First-principles data

| compound | space group | method | volume [Å³/atom] |
|---|---|---|---|
| MgPd2Zn | Fm-3m | optB88-vdW | 15 |